Calculated properties

Within r2SCANh, ScMoO4 [P-1] (no spin) is found to have a computed smallest direct band-gap energy E$_g$,dir of 1.77 eV and a density of 4.99 g/cm³.
Within r2SCAN+U, monoclinic Bi$_2$MnPdO$_6$ [C2/c, No. 15] (remark: without scattering by spins) is found to have a lattice thermal conductivity along the a axis at 300 K from the Boltzmann transport equation with r2SCAN+U of 2.76 W/(m·K), a r2SCAN+U phonon thermal conductivity in the b direction at 300 K from the Boltzmann transport equation of 2.49 W/(m·K), a κ$_{ph}$ ∥ c (300 K, BTE, r2SCAN with Hubbard U) of 2.93 W/(m·K), a largest eigenvalue of κ$_{lat}$ (r2SCAN+U, phonon BTE, T = 300 K) of 2.93 W/(m·K) and an average lattice thermal conductivity of the isotopically pure crystal at 300 K (BTE, r2SCAN+U) of 2.73 W/(m·K).
monoclinic TaSe$_4$ [C2/c, No. 15] was studied in r2SCAN+rVV10, where its ΔE$_f$ equals -0.57 eV/atom.
CaTa4O11 [P6322] was studied in r2SCAN+rVV10, where its net spin moment equals 0.00 Bohr magnetons per atom.